First-principles data

Calculations on orthorhombic Hf2CuGa [Amm2, No. 38] with r2SCAN meta-GGA yield a mean atoms-in-molecules (AIM) charge on Hf of 1.26 e, a mean atoms-in-molecules (AIM) charge on Cu of -1.25 e and a mean atoms-in-molecules (AIM) charge on Ga of -1.27 e.
With r2SCAN+rVV10 shifted to the HSE06 gap, we obtain for orthorhombic Na4SiSe4 [Pnma, No. 62] an E_onset (direct absorption, α = 1/μm) of 3.61 eV, a calculated absorption edge offset above Eg of 0.37 eV, an E_onset (direct absorption, α = 10/μm) of 4.15 eV, a linear absorption coefficient (direct transitions, 589 nm) of 0.00 per μm and a theoretical maximum power conversion efficiency of a 0.5 μm thick solar cell from direct absorption of 0.8 %.
Calculations on orthorhombic Ca4AuSn8 [Pmm2, No. 25] with r2SCAN meta-GGA yield an average Bader volume of Ca of 15.1 Å^3, an average Bader volume of Au of 29.7 Å^3 and an average Bader volume of Sn of 33.6 Å^3.
Calculations on orthorhombic La2Te2S [Cmc2_1, No. 36] with r2SCAN+rVV10 shifted to the HSE06 gap yield a refractive index n (λ → ∞) of 2.79, an optical permittivity ε_opt of 7.76, a n(589 nm) of 3.18, a Δn (long-wavelength limit) of 0.053, a birefringence at 589 nm of 0.080 and an E_onset (direct absorption, α = 1/μm) of 2.19 eV.
With r2SCAN meta-GGA, we obtain for rhombohedral BaRhF6 [R-3, No. 148] a spontaneous magnetization of 0.092 T.
Calculations on monoclinic Ag2In2SiS6 [Cc, No. 9] with r2SCAN meta-GGA yield an effective mass of electrons at an angle of 6° to [10−1] of 0.23 m₀, an effective mass of electrons at an angle of 6° to [101] of 0.26 m₀ and an electron effective mass along the b axis of 0.28 m₀.
With r2SCAN+rVV10, we obtain for triclinic C19H14IN [P-1, No. 2] an electric field gradient (EFG) Vzz at nitrogen nuclei of -4.79 ×10²¹ V/m², a η of the EFG at N of 0.19, an absolute value of the nuclear quadrupole coupling constant of nitrogen of 2.37 MHz, a highest nuclear quadrupole resonance frequency of nitrogen of 1.89 MHz, an electric field gradient (EFG) Vzz at iodine nuclei of 107 ×10²¹ V/m² and a η of the EFG at I of 0.14.
Calculations on trigonal Yb2O2(CN2) [P-3m1, No. 164] with r2SCAN meta-GGA yield an absolute difference between majority- and minority-spin VBM energies of 0.25 eV and a width of the fully spin-polarized energy window above the CBM of 3.56 eV.